{"compound": "tetragonal Co8Ge", "space_group": "I4/mmm, No. 139", "method": "DFT-r2SCAN", "strain at ultimate tensile strength (UTS) [%]": 36, "ideal strength under tension parallel to c [GPa]": 32.2}
{"compound": "thortveitite-type Sc2Ge2O7", "method": "DFT-r2SCAN", "cell volume per atom [A^3/atom]": 12.5}